Computed values

## S1 Se1 Te2 Zn4 in #25
MACE-MPA-0 (machine-learned potential) results
bulk modulus: 51 GPa

## NaLiVBiO6 in R3
PET-MAD-S 1.6 (machine-learned potential) results
bulk modulus: 53 GPa

## Cd2 N4 W1 Zn1 in #7
PET-OMat-S (machine-learned potential) results
bulk modulus: 119 GPa

## Ge2 S1 Sn1 Te2 in #8
PET-MAD-S 1.6 (machine-learned potential) results
bulk modulus: 26 GPa

## Nb1 Sc1 Si1 in #69
PET-OMAD-S (machine-learned potential) results
bulk modulus: 121 GPa

## Fe2 Se1 Te3 in #6
PET-OMat-S (machine-learned potential) results
bulk modulus: 107 GPa

## Ta1 W3 in #166
PET-OMAD-S (machine-learned potential) results
bulk modulus: 264 GPa

## As1 Mn3 Ni3 P2 in #174
MACE-MPA-0 (machine-learned potential) results
bulk modulus: 120 GPa

## Hg5 Se2 Te3 in #160
Stillinger-Weber (force field) results
bulk modulus: 46 GPa

## InGa3SbP3 in R3m
PBEsol+D3(BJ)-ATM results
bulk modulus: 74 GPa

## Co1 Ni1 Pd1 in #156
DFT (PBEsol) results
bulk modulus: 216 GPa

## Ge1 O8 Si1 Sn2 in #71
DFT (LDA) results
bulk modulus: 243 GPa

## Al1 As1 Ga1 Sb1 in #160
SevenNet-0 (machine-learned potential) results
bulk modulus: 49 GPa

## Hf3S5Se in Cm
SevenNet-0+D3(BJ) (machine-learned potential) results
bulk modulus: 44 GPa

## Zn5S4Te in I-4m2
PET-OMat-S (machine-learned potential) results
bulk modulus: 62 GPa

## As3 Ga2 In4 P3 in #156
DFT (PBEsol) results
bulk modulus: 61 GPa

## S2 Se1 Te3 Zn6 in #157
Stillinger-Weber (force field) results
bulk modulus: 90 GPa

## Si6Ge3CSn2 in P1
DFT (PBEsol) results
bulk modulus: 82 GPa

## Mn3 S4 Zn1 in #221
PET-OMat-S (machine-learned potential) results
bulk modulus: 45 GPa

## Al4 As3 P1 in #8
MACE-MPA-0 (machine-learned potential) results
bulk modulus: 88 GPa

## Co5 Fe2 in #12
EAM (force field) results
bulk modulus: 160 GPa

## Hg1 Pb3 S4 in #221
DFT (PBEsol) results
bulk modulus: 62 GPa

## ZnCdSn2O6 in Cm
DFT (PBE) results
bulk modulus: 100 GPa

## BiBr3 in C2/m
PET-MAD-S 1.6+D3(BJ) (machine-learned potential) results
bulk modulus: 12 GPa

## Ba1 Bi1 Cd2 Sb1 in #156
SevenNet-l3i5 (machine-learned potential) results
bulk modulus: 28 GPa

## MgGeAs2 in I-42d
SevenNet-0 (machine-learned potential) results
bulk modulus: 49 GPa

## C3 Ge2 Si4 Sn1 in #160
SevenNet-0 (machine-learned potential) results
bulk modulus: 117 GPa

## As1 Cl1 Cu1 Ga1 in #9
PET-OMAD-S (machine-learned potential) results
bulk modulus: 31 GPa

## Cu1 In1 S1 Se1 in #160
DFT (PBE) results
bulk modulus: 52 GPa

## As3 Bi2 Ca3 P1 Zn6 in #157
PET-OMat-S (machine-learned potential) results
bulk modulus: 48 GPa

## Al1 O6 Sc3 in #146
SevenNet-0+D3(BJ) (machine-learned potential) results
bulk modulus: 189 GPa

## Hf2 Mo1 O10 W1 in #6
DFT (PBEsol) results
bulk modulus: 20 GPa